Calculated properties

Formula  Symmetry  Functional  Remark  Result
Na₄Sc₃CrTe₈  R3̄m  r²SCAN+rVV10  -  mean local plus induced spin moment per Cr atom 3 Bohr magnetons
Y2FeB  R3m  DFT (r2SCAN)  -  mean local plus induced spin moment per Fe atom 1.07 Bohr magnetons
K₃Cr(OH)₆  R3̄c  r²SCAN+U  -  mean local plus induced spin moment per Cr atom 3 Bohr magnetons
Fe(CO3)(O2)  P1  r²SCAN+U+rVV10  -  mean local plus induced spin moment per Fe atom 4 Bohr magnetons
CrP₂O₆  C2/c  r²SCAN+U  -  mean local plus induced spin moment per Cr atom 4 Bohr magnetons
V₂MoIn  P4/mmm  DFT (r2SCAN)  -  mean local plus induced spin moment per V atom 0.73 Bohr magnetons
KTl₂MnBr₆  P1̄  r²SCAN+U+rVV10  -  mean local plus induced spin moment per Mn atom 4 Bohr magnetons
Fe₂Al₃  I4/mmm  DFT (r2SCAN)  With all its spins parallel, the crystal lies 38 meV per spin above this order in r2SCAN, which is far less than in the model. So its spins don't follow the model, and none of these values can be relied on  mean local plus induced spin moment per Fe atom 0.99 Bohr magnetons
Cu₅Mn₂(PO₄)₄(OH)₂  P1̄  r²SCAN+U  -  mean local plus induced spin moment per Mn atom 5 Bohr magnetons
YMg₄Co  Pmma  DFT (r2SCAN)  -  mean local plus induced spin moment per Co atom 0.90 Bohr magnetons
V₂Mn  Cmcm  DFT (r2SCAN)  -  mean local plus induced spin moment per Mn atom 1.69 Bohr magnetons
Ba2YIrO6  Fm-3m  DFT (r2SCAN)  -  mean local plus induced spin moment per Ir atom 1.98 Bohr magnetons
V₂CrAl  P4/mmm  DFT (r2SCAN)  With all its spins parallel, the crystal lies 38 meV per spin above this order in r2SCAN, which is far less than in the model. So its spins don't follow the model, and none of these values can be relied on  mean local plus induced spin moment per V atom 1.72 Bohr magnetons; mean local plus induced spin moment per Cr atom 1.43 Bohr magnetons
KMg₄Mn₆O₁₅  Im3̄m  DFT (r2SCAN)  -  mean local plus induced spin moment per Mn atom 3.49 Bohr magnetons
Co(SO4)2  C2/m  r²SCAN+U+rVV10  -  mean local plus induced spin moment per Co atom 1 Bohr magnetons
SrCoRhO₆  P1  r²SCAN+U  -  mean local plus induced spin moment per Co atom 1 Bohr magnetons; mean local plus induced spin moment per Rh atom 3 Bohr magnetons
nickel(III) phosphate (NiPO₄)  Cmcm  DFT (r2SCAN)  -  mean local plus induced spin moment per Ni atom 2.74 Bohr magnetons
LaFeGeSi  P21/m  DFT (r2SCAN)  -  mean local plus induced spin moment per Fe atom 1.75 Bohr magnetons
MoCrIr₆  P6̄m2  DFT (r2SCAN)  -  mean local plus induced spin moment per Cr atom 1.35 Bohr magnetons
VPd3Cu2  P4/mmm  DFT (r2SCAN)  -  mean local plus induced spin moment per V atom 2.23 Bohr magnetons
LiTiSi₂O₆  C2/c  r²SCAN+U  -  mean local plus induced spin moment per Ti atom 1 Bohr magnetons
Li₅NiCl₈  Cmmm  r²SCAN+U  -  mean local plus induced spin moment per Ni atom 1 Bohr magnetons
Na₂CoSi₄O₁₀  P1̄  r²SCAN+U  -  mean local plus induced spin moment per Co atom 3 Bohr magnetons
Cu2MnAsO6  P1  r²SCAN+U  -  mean local plus induced spin moment per Mn atom 4 Bohr magnetons